Calculated properties

Compound  Space group  Case  Theory  Remark  Result
UAgCu₄  F4̄3m  -  DFT-PBEsol  not the ground state  magnetization M 0.2 μ_B/atom
CoNiCu₆  P4/mmm  -  DFT-r2SCAN  -  N(E) within ~0.2 eV of EF 0.440 states/eV per atom; spin polarization around the Fermi energy -23.80 %; largest single-site spin moment (m_max) 1.858 μ_B
CuPt₃Au₃In₃  P3m1  -  PET-OMat-S (machine-learned potential)  -  atomic volume 19 A^3/atom
MoCo3  P-6m2  -  DFT-r2SCAN  -  magnetization M 1.2 μ_B/atom
Ni5CdAs  P4/mmm  -  DFT-r2SCAN  -  N(E) within ~0.2 eV of EF 0.915 states/eV per atom
TiRh₅  Cmmm  -  LAK  doubtful: it includes the strain energy of another functional's geometry  formation energy from the elements -0.4 eV per atom
Bi₂MoO₆  I4̄2m  -  DFT-PBEsol  -  me* 0.74 mₑ
LaCu₃O₄  Pm3̄n  at 8 gigapascals  DFT-PBEsol  -  N(E) within ~0.4 eV of EF 0.388 states/eV per atom
Nb2Co3Mo  R-3m  -  DFT-r2SCAN  -  N(E) within ~0.2 eV of EF 1.006 states/eV per atom
YSeCl  Pmmn  on the lattice of YSCl  HSE06+BSE  -  n at 589 nm including e–h interaction 2.486
CdHg4SeTe4  Imm2  -2% biaxial strain in the (001) plane  DFT-PBEsol  -  atomic volume 33 A^3/atom
Au₂InO₄  I4₁/a  fixed Cu₂InO₄ cell  TASK  -  calculated bandgap energy 0.0 eV
Co₂Al₂Cu  R3m  -  MACE-MPA-0 (machine-learned potential)  -  atomic volume 12 A^3/atom
Sr2BiI  Imma  -  r2SCAN+D4+SOC  doubtful: it includes the strain energy of another functional's geometry  formation energy from the elements -1.5 eV per atom
Cu₃AuS₂  R32  -  MACE-MPA-0 (machine-learned potential)  without LO-TO splitting  ω_max(Γ) 426 cm-1
In₄Ga₂AlAs₇  C2  -  DFT-HSE06  -  calculated bandgap energy 0.9 eV
In₅N₂As₃  R3m  -  PET-OMat-S (machine-learned potential)  -  shear modulus (VRH average) 25.04 GPa; VRH-averaged elastic modulus E 66.10 GPa; C11 91.22 GPa; C12 42.90 GPa; C13 40.27 GPa; C33 125.6 GPa
Hg₉Li  Pmmm  -  DFT-PBEsol  -  atomic volume 22 A^3/atom
Hf2ZrNbO8  P-42m  -  MACE-MPA-0 (machine-learned potential)  -  K0 224 GPa
Sr2SnCl8  C2/m  -  DD-r2SCANH  -  absorption edge at α = 10 μm⁻¹ 6.419 eV; R(589 nm) 6.724 %; 589 nm refractive index 1.700; imaginary part of the refractive index at 589 nm 0.000; 193 nm refractive index 1.942; imaginary part of the refractive index at 193 nm 0.151
CCl₃F₃Si  C2/m  -  DFT (LDA)  doubtful  hole conductivity effective mass (directional harmonic mean) 2.926 mₑ
magnesium orthostannate  Cmc2₁  -  DFT-HSE06  -  calculated direct band gap 4.470 eV
Pb₃SeSI₂  Cm  -  DFT-r2SCAN  -  hole conductivity effective mass (directional harmonic mean) 0.465 mₑ
HfMnCoRh  F-43m  +1% uniaxial strain along [001]  PBEsol+SOC  -  magnetization M 1.2 μ_B/atom
ZrCo₂Sb₂  P3̄m1  -  MACE-MPA-0 (machine-learned potential)  -  atomic volume 19 A^3/atom
AgGe₂Te₃  C2/c  under biaxial strain of +2% in the (010) plane, other dimensions fixed  DFT-r2SCAN  -  N(E) within ~0.4 eV of EF 0.454 states/eV per atom; E_strained − E_unstrained 7.549 meV atom⁻¹; mean in-plane normal stress in the tension-positive convention 2.321 GPa
CO2-III  Cmce  at 0.5 GPa  r2SCAN+D3(BJ)  -  hole conductivity effective mass (directional harmonic mean) 2.657 mₑ
ZrTi₂Pd₅  P4/mmm  -  DFT-r2SCAN  -  N(E) within ~0.4 eV of EF 0.654 states/eV per atom; ΔE vs. Imm2 order -6.433 meV atom⁻¹
Mn₂CoS₂O₄  Cm  +0.8% axial strain in the [010] direction  DFT (LDA)  -  magnetization M 0.6 μ_B/atom
Ta₄Ru₂NiAl₉  P4mm  -3% isotropic strain within the (001) plane  DFT-r2SCAN  -  atomic volume 15 A^3/atom
MgSn₃Se₃Te  Pmm2  -  DFT-r2SCAN  -  R(589 nm) 53.43 %; 589 nm refractive index 4.580; imaginary part of the refractive index at 589 nm 2.863; 193 nm refractive index 1.251; imaginary part of the refractive index at 193 nm 1.612
GeSn₆C  Amm2  -  PET-MAD-S 1.6 (machine-learned potential)  -  formation energy from the elements 0.4 eV per atom